Q: What does PBEsol+U give for monoclinic LiCrS$_{2}$ [C2/m, no. 12] (external pressure of 3 GPa)?
A: The net moment is 0.00 μB per atom.

Task: estimate the mBEEF result for C4H12Br4FeAs [F-43m].
Answer: net moment 0.23 μB per atom

Q: What does r2SCAN meta-GGA give for titanium aluminum oxide (TiAlO3) [R3m]?
A: The net moment is 0.20 μB per atom.

Q: What does r²SCAN+D3(BJ) give for Ti3VS3Se5 [P3m1] (-1.5% uniaxial strain along [1-100])?
A: The net moment is 0.09 μB per atom.

Task: estimate the r2SCAN meta-GGA result for γ-manganous sulfide (remark: not the ground state).
Answer: net moment 2.50 μB per atom

Task: estimate the revTPSS result for MnFeCo2Ni4 [Pmm2] (-4.5% biaxial strain in the (001) plane).
Answer: net moment 1.45 μB per atom

Task: estimate the HSE06 hybrid DFT result for Cs2CrClBr5 [I4mm] (+2.4% biaxial strain in the (001) plane, other dimensions held).
Answer: net moment 0.22 μB per atom

Q: What does DFT (PBEsol) give for orthorhombic Ba$_{2}$Fe$_{3}$O$_{5}$ [Cmmm, no. 65]?
A: The net moment is 0.82 μB per atom.

Task: estimate the PBEsol+SOC result for cubic Ti$_{2}$CoMg [F$\bar{4}$3m, no. 216].
Answer: net moment 0.29 μB per atom

Q: What does TM give for orthorhombic Fe$_{3}$Ir$_{13}$ [Amm2, no. 38]?
A: The net moment is 0.54 μB per atom.

Q: What does DFT (PBEsol) give for Co4Al3Ge [Pmmm] (-3% uniaxial strain along [001], other dimensions held)?
A: The net moment is 0.15 μB per atom.

Q: What does r2SCAN meta-GGA give for orthorhombic MnFePtNi [Pmmm, no. 47] (under biaxial strain of +1.5% in the (001) plane)?
A: The net moment is 0.00 μB per atom.